| formula | symmetry | case | functional | remark | result |
|---|---|---|---|---|---|
| trigonal CrMo4Zr3N8 | P3m1 | uniaxial strain ∥ [0001]: -0.8% | PET-OMat-S (machine-learned potential) | - | volume per atom 10.8 A^3/atom |
| orthorhombic GaCsOS | Pmm2 | - | DFT (PBEsol) | - | volume per atom 22.9 A^3/atom |
| B2 RuZr | Pm-3m | (001) plane strained biaxially by -2.4% | DFT (PBE) | - | density of states within about 0.2 eV of the Fermi energy 0.365 states/eV per atom; mean Fermi velocity ⟨vF⟩ 6.329 10⁵ m/s; total energy per atom referenced to zero strain 23.75 meV/atom; mean biaxial stress (tension positive) -9.359 GPa |
| WO3 | Pm-3m | +1% biaxial strain in the (001) plane | r2SCAN meta-GGA | without LO-TO splitting | top zone-centre optical mode 584 cm-1 |
| monoclinic TiHfGe2O8 | Cm | - | r2SCAN meta-GGA | doubtful: it includes the strain energy of another functional's geometry | ΔHf -2.60 eV atom⁻¹ |
| rhombohedral Al2GaScO6 | R3 | - | DFT-LDA | doubtful: it includes the strain energy of another functional's geometry | ΔHf -3.17 eV atom⁻¹ |
| tetragonal NbScSr2O6 | P4/mmm | - | PBE0 | - | calculated direct band gap 2.875 eV |
| monoclinic Ge2SSe | P21/m | sheared by +4.5% between the [100] and [010] axes | GLLB-SC | - | mh* (harmonic average over directions) 0.548 m₀ |